Calculated properties

| compound | system | method | d(N_ads–Mo_surf), shortest [Å] | maximum N–H bond distance in the adsorbate [Å] | N–N bond distance in the adsorbate [Å] |
|---|---|---|---|---|---|
| N2H4 adsorbed on Mo(321) precovered with 1.2 C6H6 per nm² | 1.67 nm² cell | rev-vdW-DF2 | 2.28 | 1.04 | 1.47 |